- RaBa2O2Te (Immm), temperature: 1200: self-consistent phonons (a learned potential corrected by PBEsol, on DFT's structure as the potential relaxed it when warm) lowest static phonon frequency in the supercell at 1200 K from SCPH with a PBEsol-corrected machine-learning potential 6 1/cm, static-limit frequency of the softest cell-doubling zone-boundary mode at 1200 K from SCPH with a PBEsol-corrected interatomic potential 25 1/cm, static SCPH frequency of the lowest Γ-point optical mode at 1200 K with a PBEsol-corrected potential 38 1/cm, lowest static ω_opt(Γ) if that mode is polar (SCPH, 1200 K, PBEsol-corrected potential) 38 1/cm, degree of anharmonicity σ at 1200 K from SCPH, as relaxed with a machine-learning potential corrected to PBEsol 0.59, V_atom (1200 K, SCPH, PBEsol-corrected machine-learned force field) 30.06 Å3/atom